1. Tl3U2NpSe6 (C2/m, #12): r2SCAN+rVV10 electron DOS effective mass 1.2 m_e, effective density of states in the conduction band at room temperature 3.4e+19 cm⁻³, ΔE to next CB (same spin) 0.10 eV, energy separation to the opposite-spin conduction band minimum 0.43 eV, hole mass 1.2 m_e, DOS effective mass m*_DOS (holes) 2.4 m_e